DFT results

NiAs-type BaO (P63/mmc), Ni on Ba's site / r2SCAN with HSE06 band edges / number of unpaired spins in charge state +2: 2 / number of unpaired spins in charge state +1: 1 / number of unpaired spins in charge state 0: 2 / number of unpaired spins in charge state -1: 1 / number of unpaired spins in charge state -2: 0.00
Rb2AgNbS4 (Fddd, #70), H_i center / r2SCAN+rVV10 with HSE06 band edges / 0–0 transition energy for hole capture starting from charge state 0: 1.82 eV / E_rel (h⁺ capture at q = 0): 0.44 eV / average vibrational quantum for hole capture by a center of charge 0: 40 meV / lower bound on the Huang–Rhys factor S for hole capture in charge state 0: 11.1 / classical activation energy for non-radiative capture of a hole by the defect with charge 0: 1.07 eV / free-to-bound emission peak (radiative hole capture, initial q = 0): 1.37 eV
Sr2TaN3 (C2/c, #15), C_N center, Wyck. 4e, frac. coords [0, 0.58, 0.25] / r2SCAN with HSE06 band edges (remark: further charges may be stable) / zero-phonon line energy E_ZPL for capture of an electron by the defect with charge 0: 2.61 eV / lattice relaxation energy for electron capture by the 0 charge state: 0.38 eV / average phonon energy ⟨ħω⟩ for electron trapping at a defect of charge 0: 66 meV / Huang–Rhys factor (lower bound) for electron capture in the 0 charge state: 5.7 / classical barrier for electron capture by multiphonon emission at a center of charge 0: 3.33 eV / vertical emission energy for radiative electron capture by the 0 state: 2.24 eV
HfO2 (Pca21), Si on Hf's site next to Sr on Hf's site / PBE0 / binding energy of the complex ((Si_Hf-Sr_Hf)²⁻ from Si_Hf⁰ + Sr_Hf²⁻, > 0 is attractive): 0.87 eV